Calculated properties

Ba₂SrTi₃O₉ (Cm, #8); DD-RSH-CAM; theoretical widest DOS gap near the Fermi level EF: 4.476 eV; theoretical E_gap (HOMO-LUMO): 4.476 eV
Mg₂Cu₄Si₂S₂SbTe₅ (P1, #1), pair in the middle configuration; DFT (PBEsol); theoretical widest DOS gap near the Fermi level EF: 0.649 eV; theoretical E_gap (HOMO-LUMO): 0.000 eV
ordered Hg₀.₅Zn₀.₅Se (Pmn2₁, #31), neutral Se self-interstitial (Seᵢ), 32 atoms/cell; r2SCAN+rVV10+SOC; theoretical widest DOS gap near the Fermi level EF: 0.267 eV; theoretical E_gap (HOMO-LUMO): 0.267 eV
Al₈PAs₅Sb₂ (Cm, #8), neutral As on the Al site (AsAl) (site 8 of 8), 48 atoms/cell; r2SCAN+D3(BJ); theoretical widest DOS gap near the Fermi level EF: 0.470 eV; theoretical E_gap (HOMO-LUMO): 0.470 eV